At the r²SCAN+rVV10 level, HgCd3Te4 (P-43m) shows a volume of 34.6 Å³ per atom.
According to derived from diffusion Monte Carlo on cohesion (with LDA's fixed nodes) and from the RPA on formation and cohesion (on r²SCAN's orbitals), SbAsTe3 (No. 12) has a shortfall of the RPA's cohesive energy of 0.10 eV per atom.
According to DFT-r2SCAN, the (101) surface of CoGaSn (Pnma) has a work function of 4.31 eV.
At the DFT-HSE06 level, LiMnO4 (P21/c) shows a calculated least direct gap of 2.75 eV.